At the LDA level, a (11-20)-oriented Ge5Si2C3 surface (R3m, rhombohedral) (5.2 Å film) shows a density of states within about 0.2 eV of the Fermi level of 0.305 states/eV per atom. According to GGA-PBEsol, a (100)-oriented AlGa2SbAs2 surface (Imm2, orthorhombic) (8.3 Å film) has a mean distance to the nearest neighbour of 2.486 Å, a distance between the film's outermost nuclei of 6.828 Å and a shortest distance between two atoms of 2.433 Å. At the SCAN level, a (11-20)-oriented Be2CaAs2 surface (P-3m1, trigonal) (11.4 Å film) shows an ionization potential of 4.1 eV. At the SevenNet-0 (machine-learned potential) level, AlGaInAs3 (P3m1, trigonal) shows a volume of 26 Å³ per atom. At the GGA-PBE level, a (001)-oriented rock-salt hafnium nitride surface (Fm-3m, cubic) (6.8 Å film) shows a density of states within about 0.2 eV of the Fermi level of 0.305 states/eV per atom. At the PBE+U level, 2H-barium manganite (P63/mmc, hexagonal) (remark: not the ground state) shows a net magnetic moment of 0.6 μB per atom. At the r2SCAN+D4 level, a (11-20)-oriented ordered GaP0.6As0.4 surface (R3m, rhombohedral) (5.9 Å film) shows an electron affinity of 4.8 eV. According to LDA, a (10-10)-oriented wurtzite aluminum nitride surface (P63mc, hexagonal) (10.8 Å film) has an electron affinity of 3.0 eV. Experiment gives AlN (wurtzite, P63mc) an electron affinity of 1.9 eV (298 K). According to SevenNet-l3i5 (machine-learned potential), a neutral In-on-Al antisite in AlInCdO4 (R3m, rhombohedral) (28-atom cell, from the pure elements) has a formation energy of 3.7 eV. According to GGA-PBE, a sheet of Hf4S3Te3Se2 has a work function of 4.9 eV. According to GGA-PBEsol, a (101)-oriented β-Zn2BaAs2 surface (I4/mmm, tetragonal) (11.7 Å film) has a surface energy of 0.6 J/m². According to r²SCAN, Ga2Al2SbAs3 (Fmm2) (remark: doubtful: it includes the strain energy of another functional's geometry) has an energy of mixing from GaAlSb2 and GaAlAs2 in the P-4m2 structure of 20.04 meV/atom. According to RPBE, the (100) surface of stishovite (SiO2) (P42/mnm) (4.2 Å film) has an electron affinity of 4.3 eV. Experimentally, SiO2 (amorphous) has an electron affinity of 0.9 eV (298 K). At the GGA-PBEsol level, an I-for-Te substitution (site 2 of 5) in In7Te10 (R32, rhombohedral) (1 in 20) shows a lattice constant a of 14.77 Å, a lattice constant c of 19.11 Å, a mean distance from the doped site to its 2 nearest neighbours of 2.877 Å and a change in volume per atom of 0.057 %. At the r²SCAN level, a (110)-oriented zinc-blende gallium antimonide surface (F-43m, cubic) (11.0 Å film) shows a mean distance to the nearest neighbour of 2.643 Å, a distance between the film's outermost nuclei of 9.204 Å and a shortest distance between two atoms of 2.625 Å. At the LDA level, a neutral Ga-on-As antisite in Ga3AsBi2 (Cm, monoclinic) (30-atom cell) shows a density of states within about 0.4 eV of the Fermi level of 0.202 states/eV per atom. According to LDA, W5Mo (Cmmm) has a density of states within about 0.2 eV of the Fermi level of 0.518 states/eV per atom. At the r2SCAN+rVV10 level, the neutral O vacancy in α-tin monoxide (32-atom cell) shows a density of states within about 0.4 eV of the Fermi level of 0.068 states/eV per atom. According to GGA-PBEsol, a (101) film of FeMn (about 8 Å thick ({111} on the underlying cubic axes), with Pt for the outermost Mn) (remark: doubtful: the cells may be in different spin or electronic states, so their differences needn't come from the stated change) has a density of states within about 0.2 eV of the Fermi level of 1.194 states/eV per atom. According to GGA-PBEsol, ordered Hg0.5Zn0.5S (P3m1, trigonal) has a lowest optical phonon at the zone centre (negative if imaginary) of 36.91 cm⁻¹. According to GGA-PBE, the (100) face of argutite (germania) (6.7 Å film) has a surface energy of 0.8 J/m². At the GGA-PBEsol level, Bi substituting for Ge in Si2GeSn (P3m1) (1 in 9) shows a lattice constant a of 4.072 Å, a lattice constant c of 6.772 Å, a mean distance from the doped site to its 4 nearest neighbours of 2.771 Å and a change in volume per atom of 1.751 %. At the PBE+D3(BJ) level, wurtzite cadmium sulphide shows a calculated widest gap near the Fermi level of 1.281 eV and a calculated gap between filled and empty levels of 1.281 eV. Measurements on it find a band gap of 2.4 eV (greenockite). According to GGA-PBE, the (0001) surface of Y2O3 (R-3c) (7.6 Å film) has a calculated smallest direct gap of 2.818 eV. In the lab, bulk Y2O3 (Ia-3) shows a band gap of 5.6 eV (approximate). According to r²SCAN, a (110)-oriented rubidium fluorosilicate surface (Fm-3m, cubic) (9.1 Å film) has a mean distance to the nearest neighbour of 1.968 Å, a distance between the film's outermost nuclei of 8.207 Å and a shortest distance between two atoms of 1.680 Å. According to GGA-PBEsol, ZrHfSrBaO6 (P4/nmm, tetragonal) (remark: doubtful: the cell and its end members may not have kept one structure) has an energy of mixing from BaSrHf2O6 and BaSrZr2O6 in the P4/mmm structure of -0.171 meV/atom. According to LDA, Y2Mg (R32, rhombohedral) has a density of states within about 0.4 eV of the Fermi level of 1.265 states/eV per atom. At the GGA-PBE level, a (100)-oriented AlGa2As3 surface (I-4m2, tetragonal) (4.1 Å film) shows an electron affinity of 3.8 eV. According to PET-OMAD-S (machine-learned potential), Al2GaInP4 (R3m, rhombohedral) has a bulk modulus of 76 GPa. According to r2SCAN+D3(BJ), a F-for-O substitution (site 2 of 4) in La2Na2Si3O10 (I4/mmm, tetragonal) (5% F) (remark: doubtful) has a net spin moment of the cell of 0.249 μB and a largest spin moment on one atom of 0.020 μB. According to LDA, a F-for-O substitution (4-fold site) in NbLaBa2O6 (C2/m, monoclinic) (16.7% F) (remark: doubtful: the moment doesn't fit the electron count, so bands are partly filled on this k-mesh) has a net spin moment of the cell of 0.745 μB and a largest spin moment on one atom of 0.489 μB. At the LDA level, an As-for-Te substitution in SnK4Te4 (P-43m, cubic) (25% As) shows a net spin moment of the cell of 1 μB and a largest spin moment on one atom of 0.781 μB.